Calculated properties

We ran DFT-PBE on rhombohedral TaHfN₂ (R3m) and found that its near-Fermi-level density of states (DOS, window half-width ≈ 0.2 eV) is 0.430 states/eV per atom and its mean Fermi speed is 5.208 10⁵ m/s.
When monoclinic Ga₄YN₅ (C2/m) is calculated with DFT-PBEsol, the atomic volume is 10.5 Å³/atom.
When orthorhombic NiFe₃B₂ (Cmcm) (biaxial ε_∥ = +2%, (001) plane) is calculated with DFT (LDA), the net spin moment is 1.08 Bohr magnetons per atom.
We ran DFT-PBEsol on orthorhombic Sn₂HfSiO₈ (Cmm2) (-2.25% uniaxial strain parallel to [010]) and found that its effective mass of electrons is 0.32 m_0.
We ran DFT-PBE on hexagonal GaCr₄B₂C (P6₃/mmc) and found that its formation enthalpy is -0.04 eV atom⁻¹.
We ran DFT (r2SCAN) on AlBN2 (Pmm2) (remark: doubtful: it includes the strain energy of another functional's geometry) and found that its formation enthalpy is -0.99 eV atom⁻¹.
We ran PBE+U on cubic ordered Mg₀.₇₅Zn₀.₂₅O (Pm3̄m) and found that its calculated minimum direct band gap is 3.218 eV.
When rhombohedral NaPO₃ (R3m) is calculated with rev-vdW-DF2, the effective mass of electrons is 0.58 m_0.
We ran WC on Na2TaNbO6 (R-3) and found that its atomic volume is 11.9 Å³/atom.
When orthorhombic ordered Ga₀.₅Al₀.₅As (Pmc2₁) is calculated with DFT (r2SCAN), the average electronic part of the relative permittivity is 9.502 and the mean long-wavelength refractive index is 3.083.
We ran DFT (r2SCAN) on a sheet of MoReS4 and found that its work function is 4.63 eV.
We ran DFT-PBE on rhombohedral Fe₁₇Y₂C₃ (R3̄m) and found that its near-Fermi-level density of states (DOS, window half-width ≈ 0.4 eV) is 0.833 states/eV per atom, its spin polarization P close to the Fermi level is -13.03 % and its largest on-site spin moment is 2.624 Bohr magnetons.
When tetragonal AgCo₂ (I4/mmm) (-3.6% equibiaxial strain in (001), other strain components zero) is calculated with DFT-PBEsol, the near-Fermi-level density of states (DOS, window half-width ≈ 0.2 eV) is 0.810 states/eV per atom, the mean Fermi speed is 3.718 10⁵ m/s, the spin polarization P close to the Fermi level is -58.05 %, the largest on-site spin moment is 1.516 Bohr magnetons, the energy relative to the unstrained structure is 40.12 meV atom⁻¹ and the average in-plane stress (tensile positive) is -15.73 GPa.
When tetragonal Zr₂Pb₃O₇ (I4/mmm) is calculated with SevenNet-l3i5 (machine-learned potential), the minimum optical phonon frequency ω_min at the Γ point (imaginary modes negative) is -115.8 1/cm.
When trigonal SnSi₂C₃ (P3m1) is calculated with rVV10 (remark: doubtful: it includes the strain energy of another functional's geometry), the formation enthalpy is 0.26 eV atom⁻¹.
When CdI2-type NiO₂ is calculated with DFT (LDA), the atomic volume is 8.9 Å³/atom.
We ran DFT (LDA) on monoclinic CdCoSb₂S₂ (Pm) (-3% equibiaxial strain in (001), other strain components zero) and found that its near-Fermi-level density of states (DOS, window half-width ≈ 0.2 eV) is 0.251 states/eV per atom and its average in-plane stress (tensile positive) is -6.896 GPa.
We ran DFT (r2SCAN) on trigonal Nb₂Ca₄O₉ (P3̄m1) and found that its formation enthalpy is -3.13 eV atom⁻¹.
When RuNi (P4/mmm) (+3% uniaxial strain along [100], other dimensions held) is calculated with DFT (LDA), the minimum optical phonon frequency ω_min at the Γ point (imaginary modes negative) is 167.4 1/cm.
When Li4YTaO6 (C2) is calculated with DFT-PBEsol, the formation enthalpy is -2.72 eV atom⁻¹.
When monoclinic LuYSi₂O₇ (C2/m) (biaxial ε_∥ = -0.5%, (100) plane) is calculated with DFT-PBEsol, the effective mass of electrons is 0.48 m_0.
We ran DFT (LDA) on a 2D sheet of ordered PtS₀.₅Se₁.₅ (-2% in-plane biaxial strain) (remark: doubtful) and found that its EA is 4.11 eV.
When Pb2TiSnO6 (P4/mmm) is calculated with DFT-PBE (remark: doubtful), the effective mass of electrons is 0.76 m_0.
When orthorhombic ordered Mg₀.₇₅Hg₀.₂₅Se₀.₅Te₀.₅ (Pmmm) is calculated with DFT-PBEsol, the formation enthalpy is -0.72 eV atom⁻¹.